First-principles data

Q: What does DFT-r2SCAN give for an O atom (bonded to 2 Ga and 1 Zn; 3.92 Å from the defect) at an O vacancy (charge +2; the missing O was bonded to 2 In and 1 Ga; nearest metals In at 2.3 Å, Ga at 2.9 Å, In at 3.0 Å, Ga at 3.7 Å and Ga at 3.8 Å) in amorphous form of InGaZnO₄ (remark: such values missed their lab check; a learned potential made the glass)?
A: The quadrupole coupling C_Q of ¹⁷O is 5.57 MHz and the field-gradient asymmetry η is 0.81.